Na2Al2STeSe2 in C2, monoclinic, at the lattice parameters of Ag2Al2STeSe2 / DD-r2SCANH / calculated Eg (direct): 4.728 eV
SrNiSn3 in I4mm, tetragonal / PBEsol / E_form: -0.50 eV per atom
Li2AgAl in F-43m, cubic / r2SCAN / electron-phonon coupling strength λ: 0.371 / electronic mean free path at room temperature: 13.67 nm
In2Al2SbAs3 in P-4m2, tetragonal / PBEsol+D3(BJ)-ATM (remark: without LO-TO splitting) / highest-frequency Γ mode without LO–TO splitting: 353 cm-1
BaMg2As2 in Fddd / PET-OMAD-S (machine-learned potential) / average volume per atom: 27.1 Å³ per atom
MgHg3Te4 in P-4m2, tetragonal / r2SCAN / E_form: -0.41 eV per atom
AlBNAs in R3m, rhombohedral, -1% (11-20) biaxial strain / PET-OMAD-S (machine-learned potential) / energy difference ΔE with respect to the unstrained lattice: 2.439 meV/atom / mean in-plane stress σ∥ (positive = tensile): -3.362 GPa
LaScNi2Sn2 in P-3m1, trigonal, under 1 GPa pressure / r2SCAN / average volume per atom: 20.7 Å³ per atom